Computed values

Compound  System  Functional  Result
first transition state in the aqueous cleavage of the Si-O bond of Si(OCH3)2(CH=CH2)-OCH3 by OH⁻  3 further explicit waters, etchant at 1 mol/L, associative path; at this point: Si-O forms  B3LYP-D4/C-PCM  Si–O distance to the leaving group 1.660 Å; imaginary frequency magnitude 128 cm⁻¹; Si-O distance (forming bond) 2.510 Å; angle θ between the incipient bond and the bond to the leaving group (LG) 76 °
third transition state in the aqueous cleavage of the Si-O bond of Si(OH)2F-OSi(OH)3 (a cluster model of SiO2) by water (helped by H2SO4)  3 further explicit waters, etchant at 1 mol/L, its parts already together, associative path; at this point: H transfer  B3LYP-D4/C-PCM  Si–O distance to the leaving group 1.830 Å; imaginary frequency magnitude 688 cm⁻¹
third transition state (TS3) in the mechanism by which HF breaks the Si–O bond of Si(OH)₃-OSiH₃ (a cluster representing SiO₂) in water  2 further explicit waters, etchant at 1 mol/L, associative path; at this point: Si-O breaks  B3LYP-D4/C-PCM  Si–O distance to the leaving group 2.145 Å; imaginary frequency magnitude 64 cm⁻¹
the third transition state in the aqueous cleavage of the Si-O bond of Si(OH)2-O in the ring Si(OH)2O(SiH2O)2 (a cluster model of strained SiO2) by H3PO4  3 further explicit waters, etchant at 1 mol/L, associative path; at this point: Si-O breaks and 2 H transfers  B3LYP-D4/C-PCM  Si–O distance to the leaving group 1.989 Å; imaginary frequency magnitude 599 cm⁻¹
third transition state in the aqueous cleavage of the Si-O bond of Si(OSiH3)F2-OSiH3 (a cluster model of SiO2) by HF with H3O⁺  3 further explicit waters, etchant at 1 mol/L, its parts already together, associative path; at this point: Si-O breaks  B3LYP-D4/C-PCM  Si–O distance to the leaving group 2.244 Å; imaginary frequency magnitude 160 cm⁻¹
Si(OH)F₂-OSi(OH)₃ cluster model of SiO₂ at the second transition state of silicon–oxygen bond scission by HF₂⁻ in aqueous medium  3 further explicit waters, etchant at 1 mol/L, associative path; at this point: Si-F forms and H transfer  B3LYP-D4/C-PCM  Si–O distance to the leaving group 1.701 Å; imaginary frequency magnitude 90 cm⁻¹; Si-F distance (forming bond) 2.399 Å; angle θ between the incipient bond and the bond to the leaving group (LG) 84 °
third transition state in the aqueous cleavage of the Si-O bond of Si(OSi(OH)3)2F-OSi(OH)3 (a cluster model of SiO2) by HF2⁻  3 further explicit waters, etchant at 1 mol/L, associative path; at this point: Si-O breaks  B3LYP-D4/C-PCM  Si–O distance to the leaving group 2.232 Å; imaginary frequency magnitude 119 cm⁻¹
second intermediate in the aqueous cleavage of the Si-O bond of SiF3-OSi(NH2)3 (a cluster model of silicon oxynitride) by HF2⁻  3 further explicit waters, etchant at 1 mol/L, associative path; at this point: adduct  B3LYP-D4/C-PCM  Si–O distance to the leaving group 1.787 Å